rosiaite (PbSb2O6), (11-20) face, 8.1 Å thick
functional: PBE
electron affinity: 4.95 eV

potassium sulfide K2S3 (space group Cmc21, orthorhombic), (100) face, 3.6 Å thick
functional: revPBE
electron affinity: 2.67 eV

Cu2GeSe3 (space group Cc), (010) surface, 11.9 Å film
functional: PBE
electron affinity: 4.68 eV

Ge2STe (space group Cm), (010) surface, 6.0 Å film
functional: PBEsol
electron affinity: 4.18 eV

gamma-GaSe (space group R3m, rhombohedral), ultrathin sheet, 3 ML
functional: WC
remark: doubtful
electron affinity: 4.04 eV
experiment: GaSe (phase not stated): electron affinity = 3.35 eV

monoclinic HfO2, (010) face, 5.2 Å thick
functional: PBE0@PBE
electron affinity: 1.33 eV
experiment: HfO2 (phase not stated): electron affinity = 2.5 eV

CdMgTe2 (space group P3m1), (11-20) surface, 11.4 Å film
functional: r2SCAN
electron affinity: 3.45 eV

sodium gallium selenide NaGaSe2 (space group I4/mcm, tetragonal), (101) face, 4.9 Å thick
functional: PBE+D3(BJ)
electron affinity: 2.55 eV

Ga2NP (space group R3m, rhombohedral), (11-20) face, 5.3 Å thick
functional: MS2
electron affinity: 4.43 eV

hexagonal La2O3 (space group P-3m1), (0001) surface, 18.6 Å film
functional: PBE
electron affinity: 1.58 eV
experiment: La2O3 (P-3m1): electron affinity = 1.9 eV

zirconium tin sulfide ZrSnS4 (space group Imma, orthorhombic), (110) face, 7.6 Å thick
functional: LDA
electron affinity: 5.45 eV

Sn4PbS3Te2 (space group R3m), (11-20) surface, 6.5 Å film
functional: PBE
electron affinity: 3.88 eV

WSSe (space group P-3m1, trigonal), ultrathin sheet, 1 layer thick
functional: PW91
remark: doubtful
electron affinity: 3.16 eV

SiO2, slab model of the (001) surface, around 8 angstroms thick, outermost silicon swapped out for tin
functional: HSE06
electron affinity: 4.17 eV

In3NP2 (space group P3m1, trigonal), (11-20) face, 3.9 Å thick
functional: r2SCAN
electron affinity: 3.73 eV

wurtzite CdSe, (10-10) face, 11.2 Å thick
functional: rSCAN
electron affinity: 4.42 eV
experiment: CdSe (P63mc): electron affinity = 4.95 eV (approximate value)

NbOI2 (space group C2, monoclinic), ultrathin sheet, 1 layer thick
functional: HSE06@PBE
electron affinity: 3.80 eV

B4PN3, sheet
functional: HSE06
electron affinity: 1.93 eV

sodium zinc antimonide NaZnSb (space group P4/nmm, tetragonal), (100) face, 4.4 Å thick
functional: LDA
electron affinity: 2.75 eV

AgTlSe (space group Pnma), (010) surface, 7.0 Å film
functional: HSE06@PBE
electron affinity: 3.56 eV

strontium hafnium tin oxide Sr2HfSnO6 (space group I4/m, tetragonal), (100) face, 5.7 Å thick
functional: revPBE
electron affinity: 1.72 eV

lithium hafnium fluoride Li2HfF6 (space group P-31m, trigonal), (10-10) face, 8.6 Å thick
functional: PBEsol
electron affinity: 1.13 eV

zinc-blende GaSb (space group F-43m), (110) surface, 8.6 Å film
functional: LAK
electron affinity: 3.86 eV
experiment: electron affinity = 4.06 eV (single crystal, (110) face, photoelectric threshold minus gap)

ordered Sn0.25Ge0.75O, ultrathin sheet
functional: r2SCAN
remark: doubtful
electron affinity: 2.89 eV

Sb2Se3 (space group Pnma, orthorhombic), ultrathin sheet, 1 layer thick
functional: HSE06+D3(BJ)
electron affinity: 4.20 eV
experiment: Sb2Se3 (Pnma): electron affinity = 4.15 eV

hafnium sulfide HfS2, ultrathin sheet
functional: HSE06
electron affinity: 4.91 eV

CuBiSeO (space group P4/nmm, tetragonal), (100) face, 3.9 Å thick
functional: PBEsol
electron affinity: 3.44 eV

α-alane (AlH3), (11-20) face, 9.0 Å thick
functional: PBE0@PBE
electron affinity: 3.94 eV

ordered AlP0.5As0.5 (space group P3m1, trigonal), (11-20) face, 5.9 Å thick
functional: HSE06@PBE
electron affinity: 4.21 eV

ordered In0.5Ga0.5Se (space group P63mc, hexagonal), ultrathin sheet, 3 ML
functional: HSE06@PBE
remark: doubtful
electron affinity: 4.14 eV

Cd4HgTe5 (space group I-4), (100) surface, 15.4 Å film
functional: RPBE
electron affinity: 4.03 eV

NaMgF3 (space group Pnma), (100) surface, 11.0 Å film
functional: PBE0@PBE
electron affinity: 1.46 eV